Calculated properties

At the ωB97M-V//ωB97X-D3(BJ) level, the gas-phase dissociation MgH(NEt2)⁺ → Mg(NEt2)⁺ (rearranged) + H (remark: not checked against measurements) shows a dissociation energy at 0 K of 2.50 eV.